Computed values

r²SCAN+rVV10 predicts that a MgO (100)/cubic CdS (100) stack has an interface separation energy of 0.65 J m-2, a d_min (film–substrate) of 2.33 Å and an interface dipole Δ of -0.67 eV.

r²SCAN+rVV10 predicts that a LuPd (100)/Zn2V2O7 (111) stack (remark: this method failed a lab check: work of separation) has an interface separation energy of 4.63 J m-2.

r²SCAN+rVV10 predicts that a triclinic HfZrO4 (101) [baddeleyite (-101)]/CaMg2As2 (10-11) stack has an interface separation energy of 1.35 J m-2, a d_min (film–substrate) of 1.90 Å and an interface dipole Δ of 0.19 eV.

r²SCAN with hybrid band edges predicts that amorphous Ca0.7Be0.3O1 on GaN (remark: a learned potential made the glass; this method failed a lab check: barrier for electrons) has a conduction-band offset ΔEc (insulator relative to the semiconductor) of 1.124 eV.

r²SCAN+rVV10 with HSE06 band edges gives a GeSe/PtSe2 heterobilayer a conduction band discontinuity ΔEc (positive if higher in the top layer) of 0.779 eV.

r²SCAN gives an amorphous Ba0.5Si0.5O0.91N0.39/GaN gate stack (remark: a learned potential made the glass) a density of the dielectric of 4.320 g cm⁻³ and an ion-clamped dielectric constant of the insulator of 3.249.

r²SCAN+rVV10 with HSE06 band edges gives La2Hf2O7 (110) contacted by Ti2Se (100) (remark: this method failed a lab check: a barrier's change between two metals on one substrate) a barrier height ΦBn of 1.96 eV and a barrier height ΦBp of 3.95 eV.

r²SCAN+rVV10 with HSE06 band edges gives Cu2GeSe3 (010) contacted by Cu (111) (remark: this method failed a lab check: a barrier's change between two metals on one substrate) a barrier height ΦBn of -0.06 eV and a barrier height ΦBp of 0.54 eV.

r²SCAN+rVV10 gives a NbRh3 (110)/YScO3 (100) stack (remark: this method failed a lab check: work of separation) an interface separation energy of 2.41 J m-2.

r²SCAN gives a VGe2/3C-SiC (001) stack an interfacial energy of 2.16 J m-2.

r²SCAN+rVV10 gives a ZnTe (110)/CdZnTe2 (100) [zincblende (110)] stack, coincidence cell 2 an interface separation work (W_sep) of 0.82 J m-2, a closest approach of atoms across the junction of 2.65 Å and an interface dipole Δ of 0.05 eV.

r²SCAN+rVV10 predicts that I4/m Nb5Se4(100) on F-43m CdSe(110) (remark: this method failed a lab check: work of separation) has an interface separation energy of 0.39 J m-2.

r²SCAN gives amorphous SiO2/largely crystalline HfO2 with a mixed oxide layer of 75% P and 25% Dy (remark: a learned potential made the glass) a threshold voltage shift ΔVth of -0.463 V, an increase in stack thickness of 3.539 Å and an energy per cation with respect to the bulk crystalline oxide of -0.771 eV.

r²SCAN+rVV10 with HSE06 band edges predicts that Fm-3m PrH2(110) on P42/ncm AuI(001) (remark: this method failed a lab check: a barrier's change between two metals on one substrate; 4f levels left out) has a barrier height ΦBn of 2.08 eV and a barrier height ΦBp of 0.02 eV.

r²SCAN gives a crystalline Pt3Al gate electrode on amorphous HfO2, with 2 O/nm² at the interface (remark: a learned potential made the glass) a vacuum WF of the gate electrode with the dielectric removed of 5.508 eV and an unrelaxed Wad of 2.602 J m-2.

r²SCAN+rVV10 with HSE06 band edges predicts that As (01-12)/monolayer PtS2 (remark: this method failed a lab check: a barrier's change between two contacts, against spectra) has a barrier height ΦBn of 0.59 eV and a barrier height ΦBp of 2.06 eV.